According to PBE, the (103) surface of Be1 Ni2 (I4/mmm) (spin-restricted) has an electron work function of 5.14 eV.

At the r²SCAN level, the (31-1) surface of Ba2 Pb1 Pd2 (C2/c) shows an electron work function of 2.85 eV.

According to PBE, the (001) surface of Cs1 Pb6 Rh2 (P4/mbm) has an electron work function of 1.24 eV.

At the PBE level, the (10-11) surface of ThNi2 (P6/mmm) (no spin) shows an electron work function of 3.41 eV.

At the r2SCAN+rVV10 level, the (0001) surface of MoN2 (P-6m2) shows an electron work function of 6.78 eV.

According to PBE, the (111) surface of LiAu3 (Pm-3m) has an electron work function of 4.63 eV.

According to PBE, the (001) surface of ThCr2Si2-type KNi2Se2 (I4/mmm) (spin-restricted) has an electron work function of 1.53 eV.

At the r2SCAN+rVV10 level, the (101) surface of L10 TiRh shows an electron work function of 4.31 eV.

At the r²SCAN level, the (201) surface of Ir1 Pt1 Si1 (Pnma) shows an electron work function of 5.04 eV.

At the PBE level, the (110) surface of Be1 Pt1 (Pm-3m) shows an electron work function of 5.38 eV.

According to PBE, the (111) surface of L12 ScIr3 has an electron work function of 4.50 eV.

According to r²SCAN, the (211) surface of full-Heusler Rh2ZrSn has an electron work function of 3.97 eV.

According to PBE, the (010) surface of Mg1 Ni1 Y1 (Cmcm) (spin-restricted) has an electron work function of 3.47 eV.

According to r²SCAN, the (110) surface of Sc3ZnO (Pm-3m) has an electron work function of 2.79 eV.

According to r²SCAN, the (103) surface of Pt5 Si1 (I4/mcm) has an electron work function of 5.49 eV.

According to PBE, the (111) surface of MgCu2-type BaPd2 has an electron work function of 2.23 eV.

According to PBE, the (110) surface of N2 Ti1 (I4/mcm) has an electron work function of 4.86 eV.

According to r²SCAN, the (001) surface of Ba2 H1 Pt2 (Immm) has an electron work function of 1.91 eV.

According to r²SCAN, the (100) surface of Ba2 Ga1 Ir1 (Pnma) (same facet, different termination) has an electron work function of 1.82 eV.

At the PBE level, the (001) surface of Ba1 P2 Rh2 (I4/mmm) shows an electron work function of 1.56 eV.

At the r²SCAN level, the (112) surface of Ge1 Ni1 Pt1 (P4/nmm) (spin-restricted) shows an electron work function of 4.94 eV.

At the r²SCAN level, the (130) surface of CrB-type VB shows an electron work function of 4.69 eV.

At the r2SCAN+rVV10 level, the (103) surface of TiSiSe (Pnma) shows an electron work function of 4.79 eV.

At the r²SCAN level, the (01-12) surface of Ni2InGa2 (P-3m1) (no spin) shows an electron work function of 4.36 eV.